First-principles data

With DFT (r2SCAN), we obtain for Pd4ZrAs2 (P4_2/mnm) an Im ε_inter at ħω = 0.5 eV of 56, an Im ε_inter at ħω = 0.75 eV of 45, an Im ε_inter at ħω = 1 eV of 38, an Im ε_inter at ħω = 1.25 eV of 25, an Im ε_inter at ħω = 1.5 eV of 22 and an Im ε_inter at ħω = 2 eV of 16.
Calculations on Zr2MnNaF11 (C2/m) with r2SCAN+SOC yield a magnetocrystalline anisotropy K of 0.014 MJ/m³ and a magnetic anisotropy energy (MAE) of 0.019 meV per magnetic atom.
Calculations on Pt2MnO6 (P-31m) with DFT (r2SCAN) yield a C11 of 436 GPa, a C12 of 167 GPa, a C13 of 169 GPa, a C33 of 235 GPa, a C44 of 164 GPa and a C15 of -49.2 GPa.
Calculations on ZnMg2N2 (I4/mmm) with DFT (r2SCAN) yield a hole effective mass m_h* in the (001) plane of 0.83 m_0 and a hole effective mass along the c axis of 1.4 m_0.
Calculations on Ag2Cu4La3 (C2/m) with DFT (r2SCAN) yield a V_zz(Ag) of 11.0 ×10²¹ V/m² and a (V_xx − V_yy)/V_zz at the Ag site of 0.16.
Calculations on Cu2SiTe4 (I-42m) with r2SCAN+rVV10 yield a DOS-weighted average of E − E_F over occupied Te 5p states of -2.85 eV.
Calculations on LaZn5 (P6/mmm) with DFT (r2SCAN) yield a modulus of rigidity (G) of 40.1 GPa, a Young's modulus E of 103 GPa, a Poisson ratio (ν) of 0.29, a ρ_calc of 7.22 g/cm³, a bulk modulus −V(∂P/∂V) of 81.0 GPa and an elastic anisotropy (universal index) of 0.90.
Calculations on Sn7Cu2La6 (C2/m) with DFT (r2SCAN) yield a C11 of 88.1 GPa, a C12 of 41.4 GPa, a C13 of 46.0 GPa, a C22 of 90.2 GPa, a C23 of 53.9 GPa and a C33 of 101 GPa.